[ωB97M-V//ωB97X-D3(BJ)] gas-phase dissociation AlH(NMe3)⁻ (in loosely held pieces) → Al(NMe3) + H⁻ (remark: not checked against measurements; more diffuse functions might bind the anion more; the ion is at best metastable; a dipole-bound anion wouldn't show in this basis): fragmentation energy at 0 K = 1.98 eV
[ωB97M-V//ωB97X-D3(BJ)] gas-phase dissociation Ni(allyl)2⁺ → Ni(allyl)⁺ + allyl (remark: not checked against measurements; the double hybrid and the other functionals disagree): fragmentation energy at 0 K = 2.68 eV
[ωB97M-V//ωB97X-D3(BJ)] gas-phase dissociation Mo(EtCp)2H2⁻ → Mo(EtCp)2H + H⁻ (remark: not checked against measurements; the ion is at best metastable): fragmentation energy at 0 K = 1.50 eV
[ωB97M-V//ωB97X-D3(BJ)] loss of NH2⁺ from gaseous NbO(NH2)⁺ to leave neutral NbO (remark: not checked against measurements): fragmentation energy at 0 K = 7.94 eV
[ωB97M-V//ωB97X-D3(BJ)] the gas-phase dissociation AlMe(OMe)2⁺ → AlMe(OMe) + OCH3⁺ (rearranged) (remark: not checked against measurements): fragmentation energy at 0 K = 2.64 eV
[ωB97M-V//ωB97X-D3(BJ)] CO neutral loss (Ir(CO)2(NO)⁻ → Ir(CO)(NO)⁻, gas phase) (remark: not checked against measurements; spin-contaminated): fragmentation energy at 0 K = 2.22 eV
[ωB97M-V//ωB97X-D3(BJ)] the gas-phase dissociation TaCl3(NMe2)⁻ → TaCl2(NMe2)⁻ + Cl (remark: not checked against measurements; a ground state's spin is unsure; spin-contaminated): fragmentation energy at 0 K = 4.87 eV
[ωB97M-V//ωB97X-D3(BJ)] gas-phase dissociation SnCl3(OtBu)⁻ → SnCl2(OtBu)⁻ + Cl (remark: not checked against measurements): fragmentation energy at 0 K = 1.98 eV